First-principles data

With r2SCAN+rVV10, we obtain for Mo2PtSe2Te4 [No. 187] (-2% biaxial strain in the (0001) plane) a lattice constant a of 3.486 Å, a lattice constant c of 21.16 Å, a density of 7.869 g/cm³, a mean distance to the nearest neighbour of 2.655 Å, a shortest distance from Te to its first shell of neighbours of 2.713 Å and a longest distance from Te to its first shell of neighbours of 2.714 Å.
With r2SCAN+rVV10, we obtain for AgS2Sb [No. 28] (remark: doubtful) a refractive index at 589 nm of 3.118.
Calculations on CsNSi [No. 129] with HSE06 (remark: doubtful: the cells may differ in a second way, such as a distortion that only some of them made, so their differences needn't come from the stated change) yield a mean electron effective mass of 2.69 electron masses.
Calculations on Al4As4InSb [No. 160] (-0.5% biaxial strain in the (0001) plane) with HSE06 yield a strain normal to the (0001) plane of 0.257 %.
Calculations on AgGe2PdPt4 [No. 8] with PET-OMAD-S (machine-learned potential) yield a volume of 15.2 Å³ per atom.
Calculations on V2MoSi2 [P4/mbm] with HSE06 yield an elastic constant C33 of 336.0 GPa, an elastic constant C44 of 144.7 GPa, a Poisson's ratio (Hill average) of 0.247, a longitudinal speed of sound in a polycrystal of 7.987 km/s, a transverse speed of sound in a polycrystal of 4.631 km/s and an elastic Debye temperature of 647.4 K.
With HSE06, we obtain for AuGaHf [No. 189] (on the lattice of HfRhGa) a density of states within about 0.2 eV of the Fermi level of 0.350 states/eV per atom.
Calculations on MgSSe2Zn2 [No. 156] with PBEsol yield a formation energy of -0.73 eV per atom.
Calculations on Lu2NiZnO6 [C2/m] (on the lattice of La2NiZnO6) with PBEsol yield a mean distance to the nearest neighbour of 1.999 Å and a mean distance from the Lu site to its 5 nearest neighbours of 2.269 Å.
With r2SCAN+SOC, we obtain for Hf2In2C [R-3m] a density of states within about 0.2 eV of the Fermi level of 0.332 states/eV per atom.
With LDA, we obtain for CoPt5 [Cmmm] a density of states within about 0.2 eV of the Fermi level of 1.392 states/eV per atom, a spin polarisation near the Fermi level of -31.47 % and a largest spin moment on one atom of 1.975 μB.
With PBEsol, we obtain for GeMnZr [No. 139] (+0.75% uniaxial strain along [001]) an energy relative to the unstrained cell of 0.480 meV/atom and a uniaxial stress, positive in tension of 1.567 GPa.
With HSE06, we obtain for PtCoO2 [R-3m] (-3% uniaxial strain along [1-100], other dimensions held) a density of states within about 0.2 eV of the Fermi level of 0.064 states/eV per atom, an energy relative to the unstrained cell of 10.07 meV/atom and a uniaxial stress, positive in tension of -11.57 GPa.
With PET-OMAD-S (machine-learned potential), we obtain for Al3As4Bi2In3 [No. 8] a volume of 28.3 Å³ per atom.
With PBEsol, we obtain for MnNd2O4 [No. 139] (on the lattice of Nd2CuO4) a net magnetic moment of 1.32 μB per atom.
Calculations on MnCo [Pnma] with r2SCAN (remark: doubtful: a missing or small moment may come from starting with too little spin, or none) yield a formation energy of 0.35 eV per atom.
With LDA+U, we obtain for F6MnTi [No. 148] a net magnetic moment of 0.62 μB per atom.
Calculations on Fe5Ga2Ge [No. 139] with SevenNet-0 (machine-learned potential) yield a shear modulus (Hill average) of 59.34 GPa, a Young's modulus (Hill average) of 158.8 GPa, an elastic constant C11 of 201.0 GPa, an elastic constant C12 of 146.5 GPa, an elastic constant C13 of 145.9 GPa and an elastic constant C33 of 190.2 GPa.
Calculations on In3Pu [No. 221] with r2SCAN+SOC (remark: not the ground state) yield a largest orbital moment on one atom, in size of 1.756 μB.
With PBEsol, we obtain for BiK2Mg2Sb [No. 51] an energy relative to the P4mm order of -0.194 meV/atom.
Calculations on Ag3NbS3Te [R3m] with PBEsol yield a mean electron effective mass of 1.26 electron masses.
Calculations on CO2 [No. 60] (at 2 GPa) with LDA yield a theoretical band gap of 6.41 eV.
With r2SCAN, we obtain for CGe7 [No. 215] (-0.8% biaxial strain in the (111) plane) a theoretical band gap of 0.00 eV.
Calculations on KLaO6Sn2 [No. 123] with vdW-DF-cx yield a shear modulus (Hill average) of 84.39 GPa, a Young's modulus (Hill average) of 212.8 GPa, an elastic constant C11 of 286.0 GPa, an elastic constant C12 of 69.31 GPa and an elastic constant C13 of 83.03 GPa.